First-principles data

MACE-MPA-0 (machine-learned potential) run on In2Ga2AlAs5 in R3m, R3m order with 21% unlike pairs finished: energy relative to the R3m order with 43% unlike pairs = 0.159 meV/atom
DFT-PBE run on Al7As3P4 in R3m, R3m atomic arrangement with 14% mixed pairs finished: energy relative to the R3m order with 43% unlike pairs = -0.119 meV/atom